According to r2SCAN+rVV10, BaSn2Bi3 intermetallic (Pmmn) has a Bader partial charge averaged over Ba sites of 1.18 e, a Bader partial charge averaged over Sn sites of -0.06 e and a Bader partial charge averaged over Bi sites of -0.35 e.

At the DFT-r2SCAN level, Zr2Ti5Co2Rh intermetallic (P4/mbm) shows a Bader partial charge averaged over Zr sites of 0.66 e, a Bader partial charge averaged over Ti sites of 1.01 e, a Bader partial charge averaged over Co sites of -2.12 e and a Bader partial charge averaged over Rh sites of -2.12 e.

At the DFT-r2SCAN level, Mn4Pt15Al intermetallic (P4/mmm) shows a Bader partial charge averaged over Mn sites of 1.12 e, a Bader partial charge averaged over Pt sites of -0.45 e and a Bader partial charge averaged over Al sites of 2.19 e.

According to r2SCAN+rVV10, K2As3 (potassium arsenide) (Fmmm) has a Bader partial charge averaged over K sites of 0.78 e and a Bader partial charge averaged over As sites of -0.52 e.

At the DFT-r2SCAN level, Y2Ni4RhSi3 (yttrium nickel rhodium silicide) (P-4m2) shows a Bader partial charge averaged over Y sites of 1.76 e, a Bader partial charge averaged over Ni sites of -0.65 e, a Bader partial charge averaged over Rh sites of -0.68 e and a Bader partial charge averaged over Si sites of -0.08 e.

At the DFT-r2SCAN level, Ba2AgAl7 (P-4m2) shows a Bader partial charge averaged over Ba sites of 1.15 e, a Bader partial charge averaged over Ag sites of -1.11 e and a Bader partial charge averaged over Al sites of -0.17 e.

According to DFT-r2SCAN, VWMo2 intermetallic (P4/mmm) has a Bader partial charge averaged over V sites of 0.77 e, a Bader partial charge averaged over W sites of -0.27 e and a Bader partial charge averaged over Mo sites of -0.25 e.

At the DFT-r2SCAN level, Sc7Pt3 (P63mc) shows a Bader partial charge averaged over Sc sites of 1.25 e and a Bader partial charge averaged over Pt sites of -2.92 e.

According to DFT-r2SCAN, Ba2Pd4In3Bi intermetallic (P-4m2) has a Bader partial charge averaged over Ba sites of 1.30 e, a Bader partial charge averaged over Pd sites of -0.82 e, a Bader partial charge averaged over In sites of 0.27 e and a Bader partial charge averaged over Bi sites of -0.09 e.

At the r2SCAN+rVV10 level, CsHgBr3 (cesium mercury bromide) (Pm-3m) shows a Bader partial charge averaged over Cs sites of 0.87 e, a Bader partial charge averaged over Hg sites of 0.74 e and a Bader partial charge averaged over Br sites of -0.54 e.

According to DFT-r2SCAN, tetragonal LaVO4 (I41/amd) has a Bader partial charge averaged over La sites of 2.26 e, a Bader partial charge averaged over V sites of 2.26 e and a Bader partial charge averaged over O sites of -1.13 e.

At the DFT-r2SCAN level, LuNi2Ge2 (I4/mmm) shows a Bader partial charge averaged over Lu sites of 1.72 e, a Bader partial charge averaged over Ni sites of -0.36 e and a Bader partial charge averaged over Ge sites of -0.50 e.